Relaxed structures from a DFT study of Ni on W's site beside an adatom of H in free-standing monolayer 2H-WSe2

They can include metastable forms and reference structures, such as a clean host or a free molecule. Learned potentials proposed many of the starting structures, and made any amorphous part.

A slab (HNiSe72W35, charge -2, net moment 3 μB), relaxed in r2SCAN+rVV10:
109
Lattice="19.7951 0 0 -9.8975 17.143 0 0 0 19" pbc="T T F"
Se -0.021 2.083 7.148
Se 3.299 1.903 7.207
Se 6.606 1.896 7.238
Se -1.668 4.836 7.228
Se 1.66 4.84 7.206
Se 4.951 4.773 7.233
Se -0.001 7.659 7.248
Se 3.305 7.652 7.247
Se -6.587 13.296 7.247
Se -8.199 16.095 7.2
Se -4.924 16.167 7.219
Se 16.522 1.84 7.34
Se 9.911 1.895 7.265
Se 13.217 1.885 7.298
Se 11.557 4.748 7.277
Se 14.853 4.742 7.281
Se 8.255 4.757 7.257
Se -3.306 7.637 7.266
Se 6.601 7.623 7.265
Se 9.899 7.614 7.275
Se 13.199 7.609 7.276
Se -4.949 10.47 7.268
Se -1.647 10.489 7.261
Se 1.654 10.497 7.267
Se 4.951 10.489 7.28
Se 8.237 10.472 7.301
Se 11.54 10.467 7.292
Se -3.291 13.324 7.26
Se 0.011 13.336 7.268
Se 3.318 13.339 7.31
Se 6.61 13.35 7.33
Se 9.856 13.311 7.321
Se -1.637 16.181 7.254
Se 1.663 16.183 7.287
Se 4.966 16.165 7.315
Se 8.454 16.286 7.698
Ni 0.509 0.384 8.715
W 1.658 2.941 8.849
W 8.248 2.847 8.914
W 11.55 2.844 8.942
W 4.942 2.856 8.881
W -1.642 2.973 8.905
W -3.299 5.74 8.932
W 3.302 5.744 8.897
W 6.595 5.707 8.913
W 9.898 5.704 8.931
W 13.205 5.706 8.94
W 0.002 5.754 8.9
W -4.948 8.574 8.937
W -1.649 8.59 8.925
W 1.652 8.589 8.92
W 4.946 8.573 8.929
W 8.244 8.554 8.943
W 11.551 8.553 8.943
W -6.578 11.421 8.941
W -3.296 11.424 8.929
W -0.001 11.435 8.933
W 11.562 14.174 8.93
W -4.947 14.279 8.911
W -1.645 14.282 8.925
W -6.574 17.116 8.858
W -3.298 17.129 8.903
W -0.005 17.137 8.932
W 14.857 2.851 8.961
W 3.295 11.42 8.951
W 6.574 11.417 8.97
W 9.892 11.405 8.97
W 1.642 14.28 8.953
W 4.947 14.278 9.004
W 3.296 17.123 8.971
W 8.229 14.17 9.065
W 6.507 17.086 9.052
Se 0 1.949 10.484
Se 3.272 1.896 10.514
Se -8.308 16.185 10.465
Se 6.576 1.9 10.559
Se 9.884 1.9 10.593
Se 13.197 1.905 10.619
Se 16.547 1.929 10.608
Se 4.935 4.748 10.559
Se 8.237 4.748 10.581
Se -1.634 4.823 10.597
Se 1.657 4.786 10.558
Se 11.547 4.754 10.598
Se 14.858 4.767 10.608
Se -3.293 7.636 10.597
Se 0.006 7.636 10.581
Se 3.294 7.62 10.584
Se 6.588 7.596 10.591
Se 9.897 7.6 10.602
Se 13.204 7.609 10.604
Se 4.93 10.448 10.619
Se 8.238 10.441 10.623
Se -4.939 10.474 10.605
Se -1.65 10.483 10.597
Se 1.637 10.473 10.602
Se 11.565 10.451 10.61
Se -6.571 13.325 10.608
Se -3.302 13.337 10.583
Se -0.015 13.331 10.605
Se 3.272 13.312 10.63
Se -4.969 16.196 10.563
Se -1.667 16.189 10.585
Se 1.62 16.186 10.615
Se 6.553 13.26 10.692
Se 9.946 13.276 10.659
Se 4.87 16.164 10.701
Se 8.218 16.133 10.763
H 7.332 15.628 11.852

A slab (HNiSe72W35, charge -2, net moment 1 μB), relaxed in r2SCAN+rVV10:
109
Lattice="19.7951 0 0 -9.8975 17.143 0 0 0 19" pbc="T T F"
Se 3.325 1.919 7.644
Se 1.658 4.826 7.639
Se -4.889 16.165 7.638
Se 6.623 1.903 7.675
Se 9.916 1.901 7.704
Se 13.206 1.887 7.748
Se -0.011 1.988 7.675
Se 14.852 4.745 7.733
Se -1.659 4.788 7.671
Se 4.96 4.783 7.675
Se 8.261 4.769 7.696
Se 11.558 4.758 7.717
Se -3.304 7.62 7.708
Se -0.003 7.638 7.696
Se 3.305 7.646 7.689
Se 6.605 7.636 7.704
Se 9.9 7.629 7.717
Se 13.197 7.619 7.716
Se -4.949 10.471 7.708
Se -1.646 10.478 7.698
Se 1.654 10.49 7.706
Se 4.95 10.494 7.724
Se 8.238 10.492 7.748
Se 11.536 10.488 7.733
Se -6.58 13.311 7.672
Se -3.284 13.321 7.696
Se 0.014 13.33 7.705
Se -8.181 16.138 7.674
Se -1.623 16.182 7.689
Se 1.666 16.181 7.724
Se 16.477 1.843 7.781
Se 3.317 13.343 7.758
Se 9.835 13.346 7.78
Se 6.6 13.364 7.783
Se 4.976 16.175 7.782
Se 8.451 16.308 8.184
Ni 0.621 0.358 9.192
W 4.961 2.864 9.321
W 1.69 2.953 9.293
W 0.006 5.723 9.345
W 3.297 5.735 9.339
W -4.938 14.286 9.345
W -6.494 17.129 9.294
W -3.283 17.129 9.339
W 8.256 2.857 9.352
W 11.544 2.855 9.385
W 14.845 2.852 9.416
W 18.069 2.944 9.37
W -3.278 5.726 9.378
W 6.602 5.72 9.352
W 9.902 5.716 9.371
W 13.2 5.718 9.383
W -4.945 8.573 9.375
W -1.653 8.581 9.364
W 1.652 8.582 9.36
W 4.946 8.574 9.37
W 8.246 8.569 9.385
W 11.552 8.571 9.383
W -6.577 11.44 9.378
W -3.292 11.421 9.364
W -0.002 11.427 9.37
W 3.288 11.418 9.394
W 6.569 11.427 9.418
W 9.892 11.429 9.416
W 11.583 14.175 9.369
W -1.639 14.282 9.36
W 1.635 14.281 9.393
W 0.001 17.139 9.37
W 3.283 17.117 9.418
W 8.199 14.199 9.528
W 4.938 14.28 9.458
W 6.497 17.14 9.528
Se 0.006 1.867 10.857
Se -8.278 16.215 10.856
Se 3.306 1.908 10.958
Se 6.593 1.904 10.997
Se 9.884 1.904 11.033
Se 1.659 4.775 11.013
Se 4.946 4.757 10.997
Se 8.243 4.758 11.02
Se 11.545 4.765 11.042
Se 14.853 4.782 11.05
Se -3.292 7.628 11.038
Se 0.004 7.621 11.016
Se 3.294 7.614 11.022
Se 6.592 7.607 11.033
Se 9.9 7.615 11.042
Se 13.203 7.622 11.044
Se -4.937 10.477 11.038
Se -1.65 10.476 11.034
Se 1.633 10.465 11.042
Se 11.568 10.47 11.05
Se -3.295 13.335 11.016
Se -0.018 13.324 11.043
Se -4.932 16.191 11.013
Se -1.656 16.188 11.022
H 9.25 16.774 11.027
Se 13.176 1.907 11.066
Se 16.495 1.951 11.1
Se -1.625 4.798 11.056
Se 4.924 10.447 11.06
Se 8.24 10.456 11.066
Se -6.555 13.336 11.055
Se 3.259 13.31 11.074
Se 9.938 13.308 11.101
Se 1.612 16.182 11.06
Se 6.531 13.254 11.155
Se 4.845 16.171 11.156
Se 7.993 16.043 11.362

A slab (HNiSe72W35, charge -2, net moment 3 μB), relaxed in r2SCAN+rVV10:
109
Lattice="19.7951 0 0 -9.8975 17.143 0 0 0 19" pbc="T T F"
Se -0.018 2.08 7.622
Se 3.305 1.907 7.67
Se 6.611 1.9 7.699
Se 9.916 1.898 7.726
Se 14.856 4.74 7.745
Se -1.668 4.836 7.69
Se 1.663 4.841 7.667
Se 4.956 4.776 7.693
Se 8.26 4.761 7.717
Se 11.561 4.751 7.739
Se -3.306 7.638 7.727
Se 6.605 7.627 7.724
Se 9.902 7.618 7.737
Se 13.2 7.612 7.739
Se -0.001 7.659 7.708
Se 3.306 7.654 7.704
Se -4.95 10.473 7.731
Se -1.649 10.49 7.721
Se 1.653 10.498 7.725
Se 4.951 10.491 7.74
Se -6.59 13.301 7.714
Se -3.293 13.327 7.722
Se 0.01 13.338 7.728
Se -8.197 16.099 7.675
Se -4.922 16.171 7.684
Se -1.635 16.184 7.714
Se 1.666 16.185 7.748
Se 16.528 1.83 7.812
Se 13.223 1.885 7.763
Se 8.239 10.479 7.766
Se 11.539 10.474 7.757
Se 3.318 13.341 7.775
Se 9.849 13.325 7.801
Se 6.607 13.353 7.798
Se 4.97 16.164 7.787
Se 8.454 16.283 8.181
Ni 0.517 0.389 9.189
W 1.666 2.945 9.312
W 4.948 2.86 9.343
W -6.567 17.124 9.325
W 11.554 2.846 9.405
W 8.253 2.851 9.375
W 14.863 2.85 9.428
W -1.641 2.978 9.371
W -3.297 5.741 9.394
W 3.305 5.748 9.357
W 6.599 5.711 9.372
W 9.902 5.707 9.392
W 13.208 5.707 9.403
W 0.003 5.755 9.361
W -4.947 8.576 9.399
W -1.649 8.591 9.385
W 1.652 8.59 9.378
W 4.946 8.574 9.388
W 8.246 8.558 9.405
W 11.553 8.558 9.406
W -6.578 11.424 9.406
W -3.296 11.426 9.391
W -0.002 11.436 9.392
W 3.292 11.418 9.411
W 6.569 11.418 9.434
W 9.893 11.411 9.438
W 11.568 14.179 9.404
W -4.947 14.282 9.377
W -1.644 14.285 9.386
W 1.64 14.281 9.414
W -3.293 17.133 9.365
W -0.002 17.139 9.393
W 3.296 17.124 9.436
W 8.212 14.171 9.549
W 4.945 14.275 9.473
W 6.509 17.079 9.532
Se 3.281 1.905 10.98
Se 6.582 1.904 11.02
Se 0.008 1.976 10.958
Se 1.663 4.793 11.019
Se 4.94 4.754 11.019
Se 8.241 4.752 11.041
Se 0.007 7.638 11.04
Se 3.295 7.622 11.042
Se -3.3 13.339 11.045
Se -8.277 16.178 10.953
Se -4.96 16.2 11.027
Se -1.664 16.191 11.047
H 9.292 16.72 11.007
Se 9.888 1.902 11.054
Se 13.199 1.907 11.084
Se 16.555 1.923 11.078
Se -1.633 4.83 11.062
Se 11.549 4.757 11.06
Se 14.861 4.769 11.072
Se -3.292 7.638 11.059
Se 6.589 7.6 11.051
Se 9.899 7.603 11.064
Se 13.206 7.611 11.066
Se 4.926 10.445 11.079
Se 8.237 10.444 11.085
Se -4.936 10.475 11.067
Se -1.649 10.484 11.057
Se 1.635 10.472 11.062
Se 11.566 10.454 11.076
Se -6.565 13.324 11.078
Se -0.016 13.331 11.065
Se 3.265 13.308 11.092
Se 9.942 13.283 11.128
Se 1.618 16.186 11.077
Se 6.534 13.243 11.172
Se 4.854 16.16 11.175
Se 8.022 16.012 11.378

A slab (HNiSe72W35, charge -2, net moment 1 μB), relaxed in HSE06:
109
Lattice="19.7233 0 0 -9.8616 17.0809 0 0 0 19" pbc="T T F"
Se 13.13 1.894 7.232
Se 16.417 1.908 7.202
Se 0.018 1.984 7.219
Se -1.649 4.81 7.194
Se 1.656 4.779 7.224
Se 14.787 4.763 7.232
Se -3.291 7.617 7.246
Se 0.002 7.613 7.25
Se 3.269 13.272 7.25
Se 6.551 13.257 7.224
Se 1.62 16.123 7.246
Se 4.872 16.104 7.193
Se 8.151 16.071 7.216
Se 3.321 1.862 7.304
Se 6.576 1.885 7.29
Se 9.851 1.894 7.257
Se 4.931 4.74 7.278
Se 8.214 4.742 7.267
Se 11.498 4.748 7.251
Se 3.291 7.599 7.259
Se 6.574 7.591 7.266
Se 9.862 7.596 7.267
Se 13.147 7.603 7.257
Se 1.637 10.442 7.254
Se 4.926 10.432 7.259
Se 8.223 10.44 7.278
Se 11.517 10.443 7.29
Se -4.931 10.452 7.274
Se -1.649 10.452 7.26
Se -6.58 13.307 7.313
Se -3.305 13.295 7.3
Se -0.015 13.283 7.26
Se 9.91 13.273 7.303
Se -4.952 16.125 7.312
Se -1.656 16.125 7.274
Se -8.398 16.237 7.656
Ni 19.146 0.333 8.722
W -1.676 2.941 8.843
W 6.477 17.061 8.844
W 8.227 2.846 8.931
W 11.503 2.844 8.905
W 1.73 2.924 8.903
W 14.785 2.851 8.873
W -3.281 5.713 8.892
W -0.005 5.705 8.894
W 3.272 5.711 8.923
W 6.577 5.699 8.928
W 9.862 5.693 8.921
W 13.15 5.697 8.905
W -4.928 8.543 8.921
W 4.927 8.543 8.924
W 8.215 8.536 8.928
W 11.51 8.533 8.931
W -1.646 8.552 8.912
W 1.646 8.551 8.916
W -3.281 11.381 8.939
W -0.001 11.388 8.922
W 3.279 11.38 8.916
W 6.551 11.391 8.923
W 8.195 14.121 8.902
W -1.635 14.232 8.939
W 1.632 14.23 8.912
W 4.918 14.233 8.894
W -0.001 17.077 8.92
W 3.274 17.065 8.892
W 3.386 0.026 9.034
W 4.942 2.849 8.951
W -6.55 11.385 8.956
W 9.865 11.376 8.951
W 11.531 14.136 9.034
W -4.93 14.234 8.984
W -3.273 17.06 8.956
Se 0.004 1.831 10.389
Se 8.279 16.164 10.386
Se 13.16 1.895 10.547
Se 16.442 1.895 10.502
Se 14.801 4.736 10.547
Se 6.596 1.901 10.602
Se 9.877 1.897 10.579
Se 3.299 1.953 10.628
Se 8.223 4.747 10.586
Se 11.514 4.739 10.568
Se -1.646 4.755 10.561
Se 1.624 4.772 10.589
Se 4.929 4.767 10.589
Se -3.282 7.588 10.571
Se -0.003 7.593 10.565
Se 3.281 7.601 10.584
Se 6.57 7.594 10.587
Se 9.861 7.586 10.586
Se 13.157 7.579 10.579
Se -4.913 10.417 10.602
Se -1.633 10.432 10.589
Se 1.642 10.439 10.582
Se 4.919 10.439 10.584
Se 8.198 10.429 10.589
Se 11.513 10.418 10.602
Se 9.819 13.248 10.628
Se -3.264 13.271 10.61
Se 0.011 13.279 10.588
Se 3.284 13.286 10.564
Se 6.542 13.289 10.588
Se -1.616 16.126 10.601
Se 1.649 16.129 10.57
Se 4.92 16.128 10.561
Se -6.532 13.229 10.668
Se -8.183 16.112 10.704
Se -4.86 16.123 10.669
H -7.317 15.61 11.807

A slab (HNiSe72W35, charge -2, net moment 1 μB), relaxed in HSE06:
109
Lattice="19.7233 0 0 -9.8616 17.0809 0 0 0 19" pbc="T T F"
Se 1.652 4.81 7.647
Se -4.87 16.106 7.647
Se 3.312 1.912 7.656
Se 6.598 1.896 7.682
Se 9.879 1.895 7.71
Se -0.011 1.978 7.688
Se 11.515 4.742 7.722
Se 14.796 4.731 7.739
Se -1.655 4.771 7.683
Se 4.941 4.766 7.682
Se 8.23 4.751 7.702
Se -3.292 7.595 7.714
Se -0.003 7.61 7.703
Se 3.293 7.618 7.696
Se 6.581 7.607 7.71
Se 9.864 7.601 7.722
Se 13.149 7.591 7.722
Se -4.93 10.432 7.714
Se -1.64 10.44 7.706
Se 11.496 10.448 7.739
Se 1.648 10.451 7.712
Se 4.93 10.455 7.729
Se -6.557 13.261 7.683
Se -3.273 13.272 7.703
Se 0.014 13.281 7.712
Se -8.153 16.08 7.686
Se -1.617 16.123 7.696
Se 1.658 16.123 7.729
Se 16.412 1.841 7.785
Se 13.156 1.882 7.752
Se 8.208 10.452 7.752
Se 3.305 13.295 7.762
Se 6.577 13.314 7.787
Se 9.8 13.291 7.784
Se 4.956 16.119 7.786
Se 8.407 16.242 8.169
Ni 0.59 0.341 9.197
W 1.687 2.945 9.3
W 4.945 2.854 9.325
W 3.285 5.716 9.343
W -4.918 14.235 9.35
W -6.467 17.069 9.301
W -3.269 17.067 9.343
W 8.225 2.846 9.355
W 11.5 2.846 9.387
W 14.786 2.845 9.418
W 18.002 2.927 9.373
W -3.27 5.709 9.382
W 0.007 5.704 9.35
W 6.578 5.7 9.355
W 9.865 5.695 9.374
W 13.15 5.698 9.385
W -4.927 8.542 9.379
W -1.647 8.55 9.368
W 4.928 8.543 9.372
W 8.215 8.536 9.387
W 11.51 8.539 9.385
W 1.645 8.551 9.363
W -6.552 11.394 9.382
W -3.281 11.38 9.368
W -0.002 11.386 9.374
W 3.277 11.377 9.395
W 6.544 11.382 9.418
W 9.857 11.382 9.417
W 11.534 14.126 9.372
W -1.633 14.23 9.363
W 1.629 14.229 9.395
W 0.001 17.077 9.372
W 3.268 17.056 9.418
W 16.331 0.004 9.527
W 8.172 14.141 9.527
W 4.922 14.229 9.458
Se 0.01 1.862 10.864
Se -8.245 16.16 10.861
Se 3.295 1.902 10.959
Se 6.57 1.897 10.997
Se 9.848 1.897 11.032
Se 4.928 4.741 10.997
Se 8.212 4.741 11.019
Se 11.502 4.748 11.041
Se 1.653 4.762 11.015
Se 14.796 4.767 11.049
Se -3.28 7.602 11.039
Se 0.003 7.594 11.017
Se 3.283 7.588 11.022
Se 6.567 7.579 11.032
Se 9.863 7.587 11.041
Se 13.154 7.594 11.043
Se -4.918 10.439 11.039
Se -1.643 10.438 11.034
Se 1.628 10.428 11.042
Se 11.526 10.43 11.049
Se -3.283 13.286 11.017
Se -0.017 13.276 11.042
Se -4.91 16.131 11.015
Se -1.649 16.129 11.022
Se 13.126 1.9 11.063
Se 16.429 1.948 11.098
Se -1.622 4.779 11.052
Se 4.906 10.41 11.058
Se 8.209 10.417 11.063
Se 6.507 13.204 11.15
Se -6.534 13.287 11.051
Se 3.249 13.263 11.071
Se 9.903 13.253 11.098
Se 1.606 16.124 11.058
H 9.216 16.714 11.058
Se 4.826 16.114 11.151
Se 7.957 15.981 11.353

A slab (HNiSe72W35, charge -2, net moment 3 μB), relaxed in HSE06:
109
Lattice="19.7233 0 0 -9.8616 17.0809 0 0 0 19" pbc="T T F"
Se 3.294 1.897 7.221
Se -0.025 2.091 7.161
Se -1.664 4.83 7.242
Se 1.656 4.824 7.223
Se 4.935 4.758 7.249
Se -8.151 16.026 7.2
Se -4.899 16.109 7.234
Se 6.587 1.891 7.254
Se 9.876 1.891 7.28
Se 13.167 1.881 7.311
Se 8.227 4.742 7.272
Se 11.515 4.734 7.292
Se 14.798 4.731 7.295
Se -3.293 7.614 7.281
Se 0.001 7.634 7.264
Se 3.294 7.625 7.262
Se 6.578 7.596 7.28
Se 9.864 7.587 7.29
Se 13.152 7.584 7.291
Se -4.927 10.433 7.283
Se 4.932 10.45 7.294
Se 8.208 10.433 7.314
Se 11.502 10.428 7.306
Se -1.639 10.452 7.278
Se 1.649 10.46 7.282
Se -6.559 13.245 7.264
Se -3.276 13.276 7.275
Se 0.013 13.289 7.284
Se 3.305 13.291 7.323
Se 6.584 13.296 7.34
Se 9.824 13.257 7.331
Se -1.628 16.124 7.269
Se 1.656 16.126 7.301
Se 4.939 16.107 7.323
Se 16.461 1.841 7.353
Se 8.392 16.209 7.676
Ni 0.477 0.348 8.713
W 4.927 2.848 8.893
W 8.221 2.84 8.926
W 1.666 2.93 8.86
W -1.636 2.974 8.913
W -3.288 5.725 8.943
W 0.001 5.737 8.912
W 3.291 5.726 8.91
W 6.573 5.688 8.925
W 9.863 5.685 8.943
W -4.929 8.546 8.949
W 4.928 8.543 8.941
W -1.641 8.561 8.938
W 1.648 8.559 8.932
W -3.282 11.384 8.942
W 0 11.395 8.945
W 11.52 14.125 8.936
W -4.924 14.228 8.922
W -1.636 14.232 8.937
W -6.536 17.063 8.869
W -3.281 17.068 8.915
W -0.003 17.077 8.944
W 11.509 2.837 8.953
W 14.8 2.846 8.97
W 13.157 5.688 8.952
W 8.216 8.523 8.954
W 11.51 8.523 8.954
W -6.551 11.376 8.952
W 3.284 11.379 8.962
W 6.55 11.373 8.979
W 9.859 11.361 8.978
W 1.638 14.23 8.963
W 4.928 14.228 9.01
W 3.282 17.064 8.98
W 8.202 14.111 9.067
W 6.475 17.026 9.054
Se 3.266 1.89 10.523
Se -0.003 1.954 10.489
Se -8.261 16.123 10.482
Se 6.555 1.895 10.567
Se 9.85 1.895 10.602
Se 13.149 1.901 10.626
Se 16.487 1.928 10.608
Se 4.919 4.733 10.567
Se 8.209 4.733 10.59
Se 11.506 4.739 10.607
Se -1.63 4.813 10.605
Se 1.653 4.77 10.565
Se 14.804 4.753 10.615
Se -3.281 7.612 10.607
Se 0.008 7.61 10.59
Se 3.284 7.593 10.593
Se 6.565 7.571 10.6
Se 9.862 7.574 10.611
Se 13.157 7.584 10.612
Se -4.918 10.438 10.614
Se -1.642 10.447 10.606
Se 1.634 10.436 10.61
Se 4.912 10.411 10.626
Se 8.209 10.405 10.628
Se 11.525 10.414 10.618
Se -6.547 13.277 10.611
Se -3.288 13.29 10.593
Se -0.012 13.284 10.613
Se 3.263 13.265 10.635
Se -4.945 16.138 10.57
Se -1.658 16.132 10.594
Se 1.616 16.129 10.622
Se 6.53 13.213 10.694
Se 9.915 13.227 10.66
Se 4.851 16.106 10.706
Se 8.191 16.074 10.74
H 7.317 15.577 11.839

A slab (HNiSe72W35, charge -2, net moment 3 μB), relaxed in HSE06:
109
Lattice="19.7233 0 0 -9.8616 17.0809 0 0 0 19" pbc="T T F"
Se -0.025 2.088 7.624
Se 3.297 1.899 7.675
Se 6.59 1.892 7.707
Se 9.881 1.891 7.735
Se 8.23 4.744 7.725
Se 11.518 4.734 7.749
Se -1.666 4.827 7.698
Se 1.657 4.824 7.676
Se 4.938 4.76 7.701
Se -3.295 7.613 7.737
Se -0.001 7.633 7.717
Se 3.294 7.627 7.713
Se 6.581 7.599 7.733
Se 9.866 7.59 7.747
Se 13.152 7.584 7.749
Se -4.931 10.435 7.741
Se -1.642 10.452 7.732
Se 1.647 10.46 7.736
Se -6.565 13.248 7.728
Se -3.28 13.278 7.732
Se 0.011 13.289 7.739
Se -8.15 16.026 7.668
Se -4.9 16.11 7.693
Se -1.627 16.124 7.723
Se 16.464 1.826 7.824
Se 13.173 1.879 7.773
Se 14.8 4.725 7.755
Se 8.209 10.44 7.777
Se 11.499 10.433 7.767
Se 4.932 10.452 7.75
Se 3.306 13.292 7.786
Se 6.583 13.302 7.812
Se 9.813 13.271 7.812
Se 1.659 16.125 7.759
Se 4.946 16.104 7.797
Se 8.395 16.208 8.171
Ni 0.488 0.353 9.174
W 4.931 2.85 9.346
W 1.672 2.932 9.315
W -6.533 17.069 9.329
W 8.224 2.842 9.38
W 11.511 2.837 9.411
W 14.804 2.842 9.435
W -1.638 2.977 9.375
W -3.287 5.725 9.401
W 0.001 5.736 9.366
W 3.293 5.728 9.36
W 6.575 5.69 9.377
W 9.865 5.686 9.399
W 13.159 5.687 9.41
W -4.929 8.546 9.406
W 4.928 8.542 9.394
W 8.216 8.525 9.411
W 11.511 8.525 9.413
W -1.642 8.56 9.392
W 1.647 8.559 9.384
W -6.552 11.378 9.414
W -3.283 11.384 9.398
W -0.002 11.394 9.399
W 3.281 11.376 9.419
W 6.545 11.373 9.442
W 9.859 11.364 9.446
W 11.523 14.128 9.409
W -4.926 14.229 9.382
W -1.638 14.233 9.392
W 1.634 14.229 9.421
W -3.278 17.07 9.37
W -0.003 17.077 9.399
W 3.28 17.063 9.443
W 4.924 14.223 9.481
W 6.476 17.018 9.539
W 8.186 14.111 9.557
Se 3.273 1.898 10.981
Se 6.559 1.897 11.021
Se 0.004 1.977 10.955
Se 4.921 4.736 11.019
Se 8.21 4.734 11.044
Se 1.657 4.774 11.017
Se 0.008 7.61 11.043
Se 3.283 7.592 11.044
Se -3.287 13.291 11.049
Se -8.236 16.118 10.962
Se -4.939 16.141 11.027
Se -1.657 16.132 11.049
Se 9.85 1.896 11.057
Se 13.148 1.901 11.087
Se 16.494 1.923 11.079
Se 11.506 4.74 11.064
Se -1.629 4.818 11.064
Se 14.806 4.754 11.075
Se -3.28 7.613 11.063
Se 6.565 7.57 11.053
Se 9.862 7.574 11.067
Se 13.158 7.584 11.07
Se -4.917 10.437 11.072
Se -1.642 10.446 11.061
Se 1.63 10.433 11.065
Se 4.907 10.405 11.083
Se 8.207 10.403 11.089
Se 11.526 10.413 11.08
Se 9.913 13.227 11.131
Se -6.541 13.274 11.077
Se -0.016 13.282 11.069
Se 3.253 13.259 11.096
Se 1.61 16.127 11.081
H 9.244 16.685 11.069
Se 6.509 13.191 11.175
Se 4.83 16.102 11.18
Se 7.98 15.946 11.376

A slab (HNiSe72W35, charge -2, net moment 1 μB), relaxed in HSE06:
109
Lattice="19.7233 0 0 -9.8616 17.0809 0 0 0 19" pbc="T T F"
Se 3.302 1.901 7.225
Se -0.021 2.098 7.155
Se 1.656 4.822 7.233
Se -8.139 16.027 7.198
Se -4.894 16.108 7.241
Se 6.59 1.891 7.265
Se 9.876 1.89 7.293
Se 13.165 1.879 7.324
Se 8.227 4.742 7.283
Se 11.514 4.733 7.304
Se 14.797 4.726 7.308
Se -1.662 4.819 7.257
Se 4.937 4.76 7.261
Se -3.293 7.609 7.293
Se 0.001 7.63 7.276
Se 3.293 7.623 7.274
Se 6.578 7.597 7.29
Se 9.863 7.588 7.3
Se 13.151 7.583 7.301
Se -4.927 10.431 7.293
Se -1.64 10.449 7.289
Se 4.93 10.449 7.304
Se 8.206 10.435 7.322
Se 11.502 10.429 7.313
Se 1.647 10.457 7.294
Se -6.556 13.244 7.271
Se -3.275 13.275 7.285
Se 0.012 13.286 7.296
Se 3.302 13.29 7.334
Se 6.58 13.3 7.349
Se 9.822 13.263 7.337
Se -1.627 16.122 7.28
Se 1.654 16.124 7.314
Se 4.935 16.108 7.335
Se 16.462 1.845 7.368
Se 8.388 16.221 7.694
Ni 0.485 0.345 8.706
W 4.93 2.848 8.903
W 8.222 2.841 8.938
W 1.676 2.927 8.865
W -1.641 2.967 8.932
W 0.001 5.732 8.923
W 3.29 5.724 8.922
W 6.574 5.69 8.936
W -1.642 8.557 8.949
W 1.647 8.557 8.944
W 11.521 14.129 8.938
W -4.924 14.228 8.931
W -1.637 14.231 8.949
W -6.528 17.069 8.872
W -3.279 17.066 8.926
W 11.508 2.836 8.966
W 14.796 2.841 8.985
W -3.287 5.72 8.955
W 9.863 5.686 8.954
W 13.156 5.688 8.963
W -4.93 8.543 8.959
W 4.928 8.543 8.952
W 8.215 8.526 8.964
W 11.51 8.524 8.963
W -6.552 11.377 8.961
W -3.282 11.382 8.952
W -0.001 11.392 8.957
W 3.282 11.378 8.973
W 6.548 11.376 8.988
W 9.859 11.365 8.985
W 1.636 14.227 8.976
W 4.923 14.229 9.021
W -0.004 17.076 8.957
W 3.279 17.063 8.994
W 8.198 14.113 9.077
W 6.467 17.024 9.069
Se -0.007 1.943 10.49
Se 3.27 1.89 10.532
Se -8.271 16.136 10.476
Se 6.557 1.894 10.578
Se 9.849 1.895 10.614
Se 13.145 1.898 10.641
Se 16.485 1.93 10.625
Se 4.921 4.733 10.578
Se 8.209 4.734 10.602
Se 11.504 4.74 10.618
Se -1.63 4.811 10.616
Se 1.652 4.762 10.575
Se 14.802 4.752 10.627
Se -3.282 7.609 10.618
Se 0.007 7.607 10.602
Se 3.284 7.591 10.604
Se 6.566 7.573 10.61
Se 9.862 7.577 10.62
Se 13.155 7.585 10.623
Se -4.92 10.437 10.623
Se -1.643 10.444 10.617
Se 1.633 10.434 10.622
Se 4.913 10.412 10.636
Se 8.209 10.409 10.636
Se 11.523 10.416 10.625
Se -6.55 13.28 10.617
Se -3.29 13.289 10.602
Se -0.014 13.281 10.625
Se 3.261 13.263 10.647
Se -4.947 16.138 10.579
Se -1.659 16.13 10.607
Se 1.613 16.126 10.635
Se 6.529 13.214 10.704
Se 9.917 13.232 10.665
Se 4.847 16.104 10.722
Se 8.185 16.073 10.751
H 7.309 15.569 11.845
